Simulation summary

With r2SCAN+rVV10 shifted to the HSE06 gap, we obtain for C18H17FO4 [P-1] a n∞ of 1.92, a high-frequency dielectric constant of 3.69, a refractive index at 589 nm of 2.16, an optical anisotropy Δn in the long-wavelength limit of 0.727, a 589 nm birefringence of 1.198 and a direct-transition absorption onset at α = 1 × 10⁴ cm⁻¹ of 2.56 eV. Calculations on hexagonal Ca(SH)I [P6₃mc] with r2SCAN shifted to the HSE06 gap + SOC yield a n∞ of 1.89, a high-frequency dielectric constant of 3.59, a refractive index at 589 nm of 1.94, an optical anisotropy Δn in the long-wavelength limit of 0.004, a 589 nm birefringence of 0.009 and a V-number of 26. With r2SCAN+rVV10 shifted to the HSE06 gap, we obtain for tetragonal silver gallium selenide (AgGaSe₂) [P-4m2] a n∞ of 2.74, a high-frequency dielectric constant of 7.53, a refractive index at 589 nm of 2.89, an optical anisotropy Δn in the long-wavelength limit of 0.062, a 589 nm birefringence of 0.390 and a direct-transition absorption onset at α = 1 × 10⁴ cm⁻¹ of 0.97 eV. When AgGaSe2 (I-42d) is measured, the electronic permittivity is 6.8 (298 K) and the size of the birefringence is 0.033 (at 10600 nm). When AgGaSe2 (chalcopyrite, I-42d) is measured, the refractive index is 2.8. Calculations on KCoFe(PO4)2 [P21/c] with r2SCAN+U shifted to the HSE06 gap yield a n∞ of 1.71, a high-frequency dielectric constant of 2.94, a refractive index at 589 nm of 1.75, an optical anisotropy Δn in the long-wavelength limit of 0.034, a 589 nm birefringence of 0.045 and a V-number of 24. With r2SCAN+rVV10 shifted to the HSE06 gap, we obtain for acetamide (C₂H₅NO) [R3c] a n∞ of 1.54, a high-frequency dielectric constant of 2.38, a refractive index at 589 nm of 1.56, an optical anisotropy Δn in the long-wavelength limit of 0.076, a 589 nm birefringence of 0.080 and a V-number of 56. Calculations on CsTlGeBr2Cl2 [I4mm] with r2SCAN+rVV10 shifted to the HSE06 gap yield a n∞ of 2.17, a high-frequency dielectric constant of 4.71, a refractive index at 589 nm of 2.53, an optical anisotropy Δn in the long-wavelength limit of 0.071, a 589 nm birefringence of 0.429 and a direct-transition absorption onset at α = 1 × 10⁴ cm⁻¹ of 2.17 eV. Calculations on Ba4Ga6O12S [I-43m] with r2SCAN shifted to the HSE06 gap yield a n∞ of 1.73, a high-frequency dielectric constant of 3.00, a refractive index at 589 nm of 1.77, a V-number of 28, a direct-transition absorption onset at α = 1 × 10⁴ cm⁻¹ of 3.70 eV and a calculated optical absorption onset relative to Eg of 0.20 eV. With r2SCAN+U+rVV10 shifted to the HSE06 gap, we obtain for rhombohedral sodium manganese tin iodide (Na₂MnSnI₆) [R3] a n∞ of 2.24, a high-frequency dielectric constant of 5.01, a refractive index at 589 nm of 2.41, an optical anisotropy Δn in the long-wavelength limit of 0.015, a 589 nm birefringence of 0.024 and a V-number of 8.3. Calculations on cubic zinc iridium telluride (ZnIr₂Te₄) [Fd-3m] with r2SCAN+rVV10 shifted to the HSE06 gap yield a n∞ of 3.65, a high-frequency dielectric constant of 13.3, a refractive index at 589 nm of 4.47, a direct-transition absorption onset at α = 1 × 10⁴ cm⁻¹ of 1.43 eV, a calculated optical absorption onset relative to Eg of 0.39 eV and a direct-transition absorption onset at α = 10 × 10⁴ cm⁻¹ of 1.91 eV. With r2SCAN shifted to the HSE06 gap, we obtain for chalcopyrite zinc silicon phosphide [I-42d] a n∞ of 3.01, a high-frequency dielectric constant of 9.05, a refractive index at 589 nm of 3.29, an optical anisotropy Δn in the long-wavelength limit of 0.011, a 589 nm birefringence of 0.026 and a direct-transition absorption onset at α = 1 × 10⁴ cm⁻¹ of 2.91 eV. As measured, it has a refractive index of 3.06 (at 900 nm, in the basal plane, 300 K), an electronic permittivity of 9.26 (in the basal plane, 300 K, infrared reflectivity) and a size of the birefringence of 0.007 (at 2066 nm, 300 K). With r2SCAN+rVV10 shifted to the HSE06 gap, we obtain for Rb2K2HgSb2 [R-3m] a n∞ of 2.42, a high-frequency dielectric constant of 5.88, a refractive index at 589 nm of 3.26, an optical anisotropy Δn in the long-wavelength limit of 0.786, a 589 nm birefringence of 1.728 and a direct-transition absorption onset at α = 1 × 10⁴ cm⁻¹ of 2.00 eV. Calculations on monoclinic zinc plutonium bromide (Zn₂PuBr₈) [C2/m] with r2SCAN+rVV10 shifted to the HSE06 gap yield a n∞ of 2.16, a high-frequency dielectric constant of 4.68, a refractive index at 589 nm of 1.93, an optical anisotropy Δn in the long-wavelength limit of 0.208, a 589 nm birefringence of 0.391 and a direct-transition absorption onset at α = 1 × 10⁴ cm⁻¹ of 1.14 eV. Calculations on monoclinic BaTh(PO₄)₂ [C2] with r2SCAN shifted to the HSE06 gap yield a n∞ of 1.70, a high-frequency dielectric constant of 2.88, a refractive index at 589 nm of 1.71, an optical anisotropy Δn in the long-wavelength limit of 0.052, a 589 nm birefringence of 0.054 and a V-number of 70. With r2SCAN+rVV10 shifted to the HSE06 gap, we obtain for triclinic C₁₆H₈Cl₂N₂O₂S₂ [P-1] a n∞ of 2.15, a high-frequency dielectric constant of 4.63, a refractive index at 589 nm of 1.99, an optical anisotropy Δn in the long-wavelength limit of 1.075, a 589 nm birefringence of 1.067 and a direct-transition absorption onset at α = 1 × 10⁴ cm⁻¹ of 1.77 eV. With r2SCAN shifted to the HSE06 gap, we obtain for orthorhombic lanthanum bismuth oxide (LaBiO₃) [Pnma] a n∞ of 2.19, a high-frequency dielectric constant of 4.78, a refractive index at 589 nm of 2.26, an optical anisotropy Δn in the long-wavelength limit of 0.070, a 589 nm birefringence of 0.078 and a V-number of 22. With r2SCAN shifted to the HSE06 gap, we obtain for spinel tin nitride a n∞ of 2.54, a high-frequency dielectric constant of 6.44, a refractive index at 589 nm of 2.75, a direct-transition absorption onset at α = 1 × 10⁴ cm⁻¹ of 2.26 eV, a calculated optical absorption onset relative to Eg of 0.62 eV and a direct-transition absorption onset at α = 10 × 10⁴ cm⁻¹ of 3.25 eV. With r2SCAN+rVV10 shifted to the HSE06 gap, we obtain for orthorhombic C₅H₉N₂O₈Tb [C222₁] a n∞ of 1.59, a high-frequency dielectric constant of 2.52, a refractive index at 589 nm of 1.60, an optical anisotropy Δn in the long-wavelength limit of 0.061, a 589 nm birefringence of 0.063 and a V-number of 51. With r2SCAN+rVV10 shifted to the HSE06 gap, we obtain for monoclinic GeClF₃ [P2₁] a n∞ of 1.51, a high-frequency dielectric constant of 2.29, a refractive index at 589 nm of 1.53, an optical anisotropy Δn in the long-wavelength limit of 0.100, a 589 nm birefringence of 0.107 and a V-number of 60. Calculations on CsHSi2O5 [Pnma] with r2SCAN shifted to the HSE06 gap yield a n∞ of 1.53, a high-frequency dielectric constant of 2.34, a refractive index at 589 nm of 1.54, an optical anisotropy Δn in the long-wavelength limit of 0.027, a 589 nm birefringence of 0.028 and a V-number of 77. Calculations on rhombohedral mercury zinc telluride (HgZnTe₂) [R3m] with r2SCAN+rVV10 shifted to the HSE06 gap yield a n∞ of 3.09, a high-frequency dielectric constant of 9.58, a refractive index at 589 nm of 3.47, an optical anisotropy Δn in the long-wavelength limit of 0.026, a 589 nm birefringence of 0.142 and a direct-transition absorption onset at α = 1 × 10⁴ cm⁻¹ of 0.90 eV. Calculations on YScSe3 [R3] with r2SCAN+rVV10 shifted to the HSE06 gap yield a n∞ of 2.63, a high-frequency dielectric constant of 6.94, a refractive index at 589 nm of 2.96, an optical anisotropy Δn in the long-wavelength limit of 0.004, a 589 nm birefringence of 0.083 and a direct-transition absorption onset at α = 1 × 10⁴ cm⁻¹ of 2.40 eV. Calculations on Ba2CeMnS5 [Cmc21] with r2SCAN+rVV10 shifted to the HSE06 gap yield a n∞ of 2.46, a high-frequency dielectric constant of 6.03, a refractive index at 589 nm of 2.64, an optical anisotropy Δn in the long-wavelength limit of 0.197, a 589 nm birefringence of 0.198 and a direct-transition absorption onset at α = 1 × 10⁴ cm⁻¹ of 1.58 eV. Calculations on SrYAgSe3 [Pnma] with r2SCAN+rVV10 shifted to the HSE06 gap yield a n∞ of 2.57, a high-frequency dielectric constant of 6.62, a refractive index at 589 nm of 2.78, an optical anisotropy Δn in the long-wavelength limit of 0.030, a 589 nm birefringence of 0.047 and a direct-transition absorption onset at α = 1 × 10⁴ cm⁻¹ of 2.52 eV. With r2SCAN shifted to the HSE06 gap, we obtain for tetragonal silver manganese indium sulfide (AgMn₂InS₄) [I-42m] a n∞ of 2.38, a high-frequency dielectric constant of 5.67, a refractive index at 589 nm of 2.55, an optical anisotropy Δn in the long-wavelength limit of 0.012, a 589 nm birefringence of 0.006 and a direct-transition absorption onset at α = 1 × 10⁴ cm⁻¹ of 2.72 eV.